| Formula | System | Functional | Remark | Result |
|---|---|---|---|---|
| OH-terminated α-cristobalite SiO2(101), 4.9 single SiOH/nm² | reaction O-H* + SiMe3(NHSiMe3) → O-SiMe3* + SiMe3(NH2) (first ligand exchange), periodic surface cell, 1.63 nm² | transition-state theory on rev-vdW-DF2//r²SCAN+rVV10 | r2SCAN+rVV10 missed its lab check on barriers | log₁₀ of the first-order rate constant for reaction from the adsorbed state, in s⁻¹, at 100 °C 1.3; log₁₀ of the first-order rate constant for reaction from the adsorbed state, in s⁻¹, at 200 °C 3.5; log₁₀ of the first-order rate constant for reaction from the adsorbed state, in s⁻¹, at 300 °C 5.0; log₁₀ of the first-order rate constant for reaction from the adsorbed state, in s⁻¹, at 400 °C 6.1 |
| otherwise bare Si(001)-(2×1) | reaction Ge2H5* → GeH2* + GeH3* (decomposition of an adsorbed fragment; the group's GeH3 moves to a surface Si atom that is bonded to its site, and its Ge atom bonds to a surface Si atom that is bonded to its site) at neighbouring atoms of two dimers in one row (Si-Ge2H5 and Si-H), periodic surface cell, 2.36 nm² | transition-state theory on rev-vdW-DF2//r²SCAN+rVV10 | r2SCAN+rVV10 missed its lab check on barriers; a state with two lone dangling bonds may have a lower, spin-polarized form | decadic logarithm of the kinetic constant for passing over the barrier, k in s⁻¹, at 400 °C 10.3; decadic logarithm of the kinetic constant for passing over the barrier, k in s⁻¹, at 600 °C 10.8; decadic logarithm of the kinetic constant for passing over the barrier, k in s⁻¹, at 800 °C 11.1; decadic logarithm of the kinetic constant for passing over the barrier, k in s⁻¹, at 1000 °C 11.4 |
| clean Si(001)-2×1, with its top layer of Ge | reaction AsH3(g) → AsH2* + H* (dissociative adsorption) at the two atoms of one dimer (bare Ge and bare Ge), 2.36 nm² cell | transition-state theory on r²SCAN+rVV10 | this method missed its lab check on barriers | log₁₀ of the first-order rate constant for reaction from the adsorbed state, in s⁻¹, at 800 °C 9.3; log₁₀ of the first-order rate constant for reaction from the adsorbed state, in s⁻¹, at 1000 °C 9.8 |
| β-Si3N4(0001) with a mixed termination of 6.0 NH2 nm⁻² and 6.0 NH nm⁻² | etch step (*N)2(*NH)Ge(NH2) + HF(g) + H2O(g) → (*N)2(*NH)GeF + H2O(g) + NH3(g) (HF replacing NH2, with H2O as the proton's relay; Ge in place of the reacting Si atom), supercell cross-section 1.50 nm² | transition-state theory on r²SCAN+rVV10 | this method missed its lab check on barriers | base-10 logarithm of the first-order rate constant in s⁻¹ for reaction of the adsorbed reactant at 25 °C -1.8; base-10 logarithm of the first-order rate constant in s⁻¹ for reaction of the adsorbed reactant at 250 °C 4.2; base-10 logarithm of the first-order rate constant in s⁻¹ for reaction of the adsorbed reactant at 600 °C 7.3 |
| H/Ge(001)-(2×1) with ε∥ = +1.5% | reaction H* + H* → H2(g) (recombinative desorption; both atoms leave one Ge atom) with both atoms from the first of two neighbouring top atoms that aren't dimerised (GeH-H and GeH-H), periodic surface cell, 2.64 nm² | transition-state theory on RPBE//r²SCAN+rVV10 | r2SCAN+rVV10 missed its lab check on barriers | decadic logarithm of the kinetic constant for passing over the barrier, k in s⁻¹, at 300 °C 0.5; decadic logarithm of the kinetic constant for passing over the barrier, k in s⁻¹, at 400 °C 2.5; decadic logarithm of the kinetic constant for passing over the barrier, k in s⁻¹, at 500 °C 3.9 |
| H-covered Si(001)-2×1, with one C atom in the nearest like top site that isn't bonded to the site | reaction H* + H* → H2(g) (recombinative desorption) at neighbouring atoms of two dimers in one row (Si-H and Si-H), 2.36 nm² cell | transition-state theory on rev-vdW-DF2//r²SCAN+rVV10 | r2SCAN+rVV10 missed its lab check on barriers | decadic logarithm of the kinetic constant for passing over the barrier, k in s⁻¹, at 400 °C -1.4; decadic logarithm of the kinetic constant for passing over the barrier, k in s⁻¹, at 600 °C 2.2; decadic logarithm of the kinetic constant for passing over the barrier, k in s⁻¹, at 800 °C 4.4; decadic logarithm of the kinetic constant for passing over the barrier, k in s⁻¹, at 1000 °C 5.9 |
| hydroxylated α-Al2O3(0001), with 15.3 bridging OH per nm² | reaction O-H* + O-GaMe2* → (O)2GaMe* + CH4 (later ligand exchange; following O-H* + GaMe3 → O-GaMe2* + CH4; the grafted Ga is bonded to one O and one OH of the surface), 1.37 nm² cell | transition-state theory on RPBE//r²SCAN+rVV10 | r2SCAN+rVV10 missed its lab check on barriers | decadic logarithm of the kinetic constant for passing over the barrier, k in s⁻¹, at 100 °C -1.9; decadic logarithm of the kinetic constant for passing over the barrier, k in s⁻¹, at 200 °C 1.3; decadic logarithm of the kinetic constant for passing over the barrier, k in s⁻¹, at 300 °C 3.4; decadic logarithm of the kinetic constant for passing over the barrier, k in s⁻¹, at 400 °C 4.9 |